{"formula": "bare Cu(100)", "case": "(cyclopentadienyl)tris(dimethylamido)hafnium adsorbed, 1.01 nm² cell", "xc": "r2SCAN+rVV10", "remark": "crowded by its periodic images; the adsorbed molecule has a nearly broken bond", "energy of molecular adsorption, with negative values meaning bound [eV]": -1.89}
{"formula": "TiN (100), bare", "case": "reaction MoO2(acac)2 → C10H13MoO6* + H* (by C-H scission, with the H going to the surface's N; MoO2(acac)2 = bis(acetylacetonato)dioxomolybdenum), 1.78 nm² periodic slab, gas held at 10 Pa", "xc": "transition-state theory on r2SCAN+rVV10", "remark": "this method missed its lab check on sticking probabilities; crowded by its periodic images; the adsorbed molecule has a nearly broken bond; the product can fall back, so it assumes a further step that takes 1 s; with estimated vibrations", "log10 of the net rate per site in s⁻¹ at 150 °C, ignoring competing reactions": -7.9, "log10 of the net rate per site in s⁻¹ at 250 °C, ignoring competing reactions": -6.3, "log10 of the net rate per site in s⁻¹ at 350 °C, ignoring competing reactions": -5.2, "log10 of the net rate per site in s⁻¹ at 450 °C, ignoring competing reactions": -4.4}